Simulation summary

an extra Sb atom in organosilicate glass (SiCOH) with one methyl group to each Si, charge -1, mean over cells' lowest sites by r2SCAN (remark: this method missed its lab check; the glass is a bond-switching model) → d_min(Sb–X), X = any neighbouring atom 2.22 Å
germanium (Fd-3m, #227), substitutional Sb on the Ge site at the Lomer dislocation core, Burgers vector 1/2⟨110⟩, line along ⟨110⟩, glide plane (001), core structure: 5/7 ring, one defect per 16.1 Å of line by r2SCAN (remark: the crystal between the cell's cores is strongly sheared) → nearest-neighbor distance of Sb at the dislocation core, charge state +1 2.71 Å, Löwdin atomic charge of Sb at the dislocation core (defect charge state +1) 0.28 e, separation between the most favourable binding site and the centre of the dislocation core in charge state +1 2.8 Å, Voronoi excess volume, before segregation, of its most favourable core site at charge +1 22.3 %
extra Sb atom in organosilicate glass (SiCOH) whose bridges are one-quarter CH₂, charge +2 e, most stable site in each amorphous cell, cell-averaged by r2SCAN (remark: this method missed its lab check; the glass is a bond-switching model) → d_min(Sb–X), X = any neighbouring atom 2.15 Å
Zr (P63/mmc), Sb on Zr's site at the I2 stacking fault on (0001) by r2SCAN → shortest interatomic distance from Sb at the site adjacent to the fault plane (closest site) 3.148 Å, shortest bond length of Sb in the bulk-like region away from the fault 3.155 Å, defect relaxation volume away from the fault, in the bulk-like region -4.8 Å^3
an extra Sb atom in porous organosilicate glass (SiCOH) with two methyl groups to three Si, charge +1, mean over cells' lowest sites by r2SCAN (remark: this method missed its lab check; the glass is a bond-switching model) → d_min(Sb–X), X = any neighbouring atom 1.71 Å
interstitial Sb in amorphous Si₂N₂O, charge +2 e, most stable site in each amorphous cell, cell-averaged by r2SCAN (remark: this method missed its lab check; a learned potential made the glass; the guest binds to a flaw of the glass in some cells) → d_min(Sb–X), X = any neighbouring atom 2.07 Å
an extra Sb atom in amorphous Si3N4, charge 0, mean over cells' lowest sites by r2SCAN (remark: this method missed its lab check; a learned potential made the glass; the guest binds to a flaw of the glass in some cells) → d_min(Sb–X), X = any neighbouring atom 2.18 Å
metallic rhodium (Fm-3m, #225), Sb solute substituting for Rh at the 60° dislocation with Burgers vector 1/2⟨110⟩, slip vector 1/2⟨110⟩ on (111), line sense along ⟨110⟩, one defect per 8.0 Å of dislocation length by PBEsol → nearest-neighbor distance of Sb in the bulk 2.69 Å, Lowdin charge of Sb, bulk 0.16 e
an extra Sb atom in hydrogenated amorphous silicon nitride (SiN:H) with 20% H, charge +2, mean over cells' lowest sites by r2SCAN (remark: this method missed its lab check; the glass is a bond-switching model; the guest binds to a flaw of the glass in some cells) → d_min(Sb–X), X = any neighbouring atom 2.06 Å
Si (Fd-3m), Sb on Si's site at the perfect screw dislocation, Burgers vector 1/2⟨110⟩, line along ⟨110⟩, core structure: glide set, reconstructed with a double period, one defect per 15.4 Å of line by r2SCAN → distance between antimony and its closest atom in the bulk, charge +1 2.56 Å, q_Löwdin(Sb), bulk, defect charge +1 0.34 e
W (Im-3m), Sb on W's site at the 1/2⟨111⟩ edge dislocation, Burgers vector 1/2⟨111⟩, line along ⟨112⟩, glide plane (110), one defect per 7.7 Å of line by PBEsol → nearest-neighbor distance of Sb at the dislocation core 2.74 Å, net charge of Sb at the dislocation core from Löwdin population analysis 0.04 e, distance r from the core center, most stable site 1.8 Å, ΔV/V (Voronoi) of its most favorable site in the clean core 16.7 %
an extra Sb atom in amorphous Al2O3, charge +1, mean over cells' lowest sites by r2SCAN (remark: this method missed its lab check; a learned potential made the glass) → d_min(Sb–X), X = any neighbouring atom 2.11 Å
molybdenum (Im-3m, #229), substitutional Sb on the Mo site at the 1/2⟨111⟩ screw dislocation, 1/2⟨111⟩ dislocation, line along ⟨111⟩, one defect every 8.1 Å along the dislocation by PBEsol → nearest-neighbor distance of Sb at the dislocation core 2.7 Å, net charge of Sb at the dislocation core from Löwdin population analysis 0.01 e, distance r from the core center, most stable site 1.6 Å, ΔV/V (Voronoi) of its most favorable site in the clean core 3.3 %
interstitial Sb in amorphous SiO₂, charge 0 e, most stable site in each amorphous cell, cell-averaged by r2SCAN (remark: this method missed its lab check; a learned potential made the glass) → d_min(Sb–X), X = any neighbouring atom 2.81 Å